Simulation summary

Compound  Space group  System  Functional  Remark  Result  expt.
SnMoS2Se2  Pm  -  r2SCAN+rVV10  -  mean density of states in a window of roughly ±0.2 eV centred on E_F 0.290 states/eV per atom  -
Na2TaNbO6  R3  N substituting for O (site 1 of 2), 1 in 18  WC  -  total magnetic moment per cell 1 μB; highest spin moment of any atom 0.603 μB  -
Pb4Te3S  Pm-3m  -  WC  doubtful: it includes the strain energy of another functional's geometry  E_mix (ref. PbS and PbTe, both Fm-3m) 61.86 meV atom⁻¹  -
Mo3ReSe8  Pmm2  Ti substituting for Mo (site 1 of 3), 1 in 6  vdW-DF-cx  -  mean density of states in a window of roughly ±0.4 eV centred on E_F 0.449 states/eV per atom  -
Ga3Al5Sb8  Cm  -  PET-OMat-S+D3(BJ) (machine-learned potential)  -  formation energy from the elements -0.07 eV atom⁻¹  -
Pt4SiGe3  Pm  -  PBEsol  -  mean density of states in a window of roughly ±0.4 eV centred on E_F 0.263 states/eV per atom; E_mix (ref. PtSi and PtGe, both Pnma) 3.406 meV atom⁻¹  -
Na2SO4-V  -  Cl replacing O, site fraction 1/16  PW91  -  total magnetic moment per cell 1 μB; highest spin moment of any atom 0.239 μB  -
(111)-oriented CaCd3 surface  Pm-3m  film thickness 7.9 Å  r²SCAN  -  mean density of states in a window of roughly ±0.2 eV centred on E_F 0.498 states/eV per atom  -
Sc2AlRu  P4/mmm  -  r²SCAN  -  cell volume per atom 17.6 A^3/atom  -
Na2SrGeS4  I-42m  -  LDA  -  effective mass of electrons 0.49 m0  -
LiB4Ge  Pmmm  neutral Li-on-Ge antisite defect, 24 atoms per supercell  LDA  -  mean density of states in a window of roughly ±0.4 eV centred on E_F 0.255 states/eV per atom  -
2H-MoTe2  P63/mmc  sheet, 1 layer  rev-vdW-DF2  -  ionization potential 5.09 eV  MoTe2 (P63/mmc): ionisation energy = 4.9 eV ((0001) face, photoemission)